Within DD-PBE0 on HSE06 geometries, Ge on Si's site next to S on O's site in alpha-quartz SiO2 (P3221) (charge +1, spin 1/2, about C1 symmetry) is found to have a net spin magnetization summed over all Ge sites of 0.00 electrons, a net spin magnetization summed over all O sites of 0.13 electrons, a net spin magnetization summed over all S sites of 0.87 electrons and a net spin magnetization summed over all Si sites of 0.00 electrons.
Within PBEsol on HSE06 geometries, Ge on In's site next to Zn on In's site in bixbyite In2O3 (Ia-3) (charge +1, spin 1/2, on the In site with 6 O at a mean 2.18 Å and the In site with 6 O at a mean 2.19 Å, about C1 symmetry) (remark: a lower, rearranged state exists) is found to have a net spin magnetization summed over all Ge sites of 0.00 electrons, a net spin magnetization summed over all In sites of -0.01 electrons, a net spin magnetization summed over all O sites of 0.97 electrons and a net spin magnetization summed over all Zn sites of 0.05 electrons.
Within PBEsol on HSE06 geometries, Hg incorporated on the Si sublattice (Hg_Si) in zinc-blende GeSi (ordered alloy phase, net charge -1, electron spin 1/2, defect symmetry ≈ Cs) (remark: sensitive to the k-mesh) is found to have a net spin magnetization summed over all Ge sites of 0.56 electrons, a net spin magnetization summed over all Hg sites of 0.09 electrons and a net spin magnetization summed over all Si sites of 0.34 electrons.
Within DD-PBE0 on HSE06 geometries, the complex formed by Ge incorporated on the Zr sublattice and Mg incorporated on the Zr sublattice (Ge_Zr–Mg_Zr) in monoclinic zirconium oxide (P21/c, #14) (charge state -1, total spin 1/2, approximate point group C1) (remark: this charge is never the stable one) is found to have a net spin magnetization summed over all Ge sites of -0.01 electrons, a net spin magnetization summed over all Mg sites of 0.00 electrons, a net spin magnetization summed over all O sites of 1.03 electrons and a net spin magnetization summed over all Zr sites of -0.02 electrons.
Within HSE, W at a substitutional site (W_Ge) in germanium-I (at the measured lattice, charge -1, spin 1/2, about D2d symmetry) is found to have a net spin magnetization summed over all Ge sites of 0.12 electrons and a net spin magnetization summed over all W sites of 0.88 electrons.
Ir incorporated on the Ge sublattice (Ir_Ge) in rutile germanium oxide (P42/mnm, #136) (charge 0, spin 1/2, about D2h symmetry) was studied in DD-PBE0 on HSE06 geometries, where its net spin magnetization summed over all Ge sites equals -0.01 electrons, its net spin magnetization summed over all Ir sites equals 0.69 electrons and its net spin magnetization summed over all O sites equals 0.31 electrons.